First-principles data

Formula & Symmetry & Theory & Remark & B0 [GPa] \\
\hline
Ga7N2P5 & R3m & SevenNet-l3i5 (machine-learned potential) & - & 87 \\
TiGaN2 (titanium gallium nitride) & R3m & PET-OMat-S (machine-learned potential) & - & 178 \\
Sc2In2YN5 (scandium indium yttrium nitride) & R3m & PBEsol0 & - & 208 \\
Li2KInCl6 & R-3 & GGA-PBEsol & - & 16 \\
CsZnSbBrCl5 & P1 & GGA-PBEsol & - & 15 \\
SrO3 (strontium oxide) & Aea2 & MACE-MPA-0 (machine-learned potential) & doubtful: it relaxed to a cell whose proportions differ from the given one's by over 8% & 61 \\
PbWF6 & Fm-3m & PET-MAD-S 1.6 (machine-learned potential) & - & 51 \\
intermetallic FeAuBi3 & P21/m & PET-OMat-S (machine-learned potential) & - & 47 \\
YCuOTe & P4/nmm & HSE & - & 79 \\
intermetallic CoIn2 & I4/mcm & SevenNet-0 (machine-learned potential) & - & 59 \\
Ba4Tl3InBiAs3 & Cm & r²SCAN & - & 32 \\
InAl2SeS2 & C2/m & rVV10 & - & 27 \\
Sc2PbSnO6 (scandium lead tin oxide) & R3 & SevenNet-l3i5 (machine-learned potential) & - & 134 \\
InPOTeSe2 & P1 & GGA-PBEsol & - & 17 \\
intermetallic YNi2Al & P4/mmm & PET-OMat-S (machine-learned potential) & - & 100 \\
WPtAu & I4mm & GGA-PBEsol & - & 250 \\